Q: What does DFT (PBEsol) give for Zn2C (P63/mmc)?
A: The electronic density of states near the Fermi level (within about 0.2 eV) is 0.352 states/eV per atom, the C11 is 172.7 GPa, the C12 is 24.98 GPa, the C13 is 63.66 GPa, the C33 is 122.6 GPa and the C44 is -11.73 GPa.

Q: What does MACE-MPA-0 (machine-learned potential) give for TiRh3In2 (P4/mmm)?
A: The C44 is 63.09 GPa, the Poisson's ratio (Hill) is 0.374, the longitudinal acoustic velocity (polycrystalline average) is 4.294 km/s, the vt (polycrystal) is 1.928 km/s and the Debye temperature ΘD from the average sound velocity is 255.0 K.

Task: estimate the DFT (r2SCAN) result for Sr2PtH4 (I4/mmm) (-1% biaxial strain in the (001) plane).
Answer: cell volume per atom 14.5 Å^3/atom

Q: What does PET-OMAD-S (machine-learned potential) give for In2HfO5 (Cmcm)?
A: The cell volume per atom is 14.2 Å^3/atom.

Q: What does DFT-LDA give for VAl (R-3m)?
A: The electronic density of states near the Fermi level (within about 0.2 eV) is 1.010 states/eV per atom and the ⟨vF⟩ is 3.074 10⁵ m/s.

Task: estimate the DFT (PBEsol) result for Li2SrBr4 (C2/m).
Answer: me* 0.36 m₀

Task: estimate the hybrid DFT (HSE06) result for ordered AlAs0.4Sb0.6 (R3m).
Answer: formation energy per atom -0.39 eV/atom

Task: estimate the DFT-LDA result for VGeS4 (I41md).
Answer: electronic density of states near the Fermi level (within about 0.4 eV) 0.491 states/eV per atom and highest Γ-point phonon frequency of the simulation cell 433.4 cm^-1

Task: estimate the rVV10 result for 2H-tantalum disulfide (P63/mmc) (+3% uniaxial strain along [11-20], other dimensions held).
Answer: electronic density of states near the Fermi level (within about 0.2 eV) 0.867 states/eV per atom, E_strain 9.780 meV/atom and longitudinal stress in uniaxial tension (+) or compression (−) 5.127 GPa

Q: What does DFT (PBEsol) give for Nb4AlGeC2 (P-6m2) (remark: without LO-TO splitting)?
A: The highest phonon wavenumber at q = 0 (without LO–TO splitting) is 640 cm^-1.

Task: estimate the DFT-LDA result for Ga6N2P2SbAs (P1) (remark: doubtful: it includes the strain energy of another functional's geometry).
Answer: formation energy per atom -0.27 eV/atom

Task: estimate the PET-OMAD-S+D3(BJ) (machine-learned potential) result for pyrochlore lutetium titanate (Fd-3m).
Answer: cell volume per atom 11.2 Å^3/atom